Calculated properties

With r²SCAN, we obtain for LiCu<sub>2</sub>F<sub>4</sub> [P2<sub>1</sub>/m] a mean electron mass of 9.10 electron masses.